When V_{O}⁰ in Pb₄TiIr₃O₁₄ (R3̄m) (O-rich) is calculated with DFT-r2SCAN, the formation energy is -0.60 eV. We ran DFT-r2SCAN on Y4Ni3Ge (Pmm2) and found that its shear modulus is 25 GPa and its Young's modulus is 67 GPa. When MgCr₃N₄ (Pm3̄m) is calculated with DFT-r2SCAN, the formation energy is -0.79 eV/atom. When Y₄Hf₆Ga₂N₅ (C2/m) is calculated with DFT-PBEsol, the density is 9.78 g/cm³, the energy above competing phases is 29 meV/atom and the states at Fermi level is 0.44 per eV per atom. When BaThO3 (Pnma) (site: Th) is calculated with an estimate of Ce³⁺'s light (r2SCAN+U ΔSCF and a learned potential's force constants), the estimated Stokes shift of Ce³⁺ is 0.28 eV and the estimated width of each of Ce³⁺'s two emission bands at 300 K is 224 meV. When Os₂HfSn (Fm3̄m) is calculated with r2SCAN+rVV10, the bulk modulus is 249 GPa. We ran DFT-HSE06 on Ca₃Al₂As₂P₂ (C2/c) and found that its calculated least direct gap is 1.86 eV. When lanthanum magnesium pentaborate (LaMgB₅O₁₀) (P2₁/c) is calculated with DFT-r2SCAN, the formation energy is -2.91 eV/atom.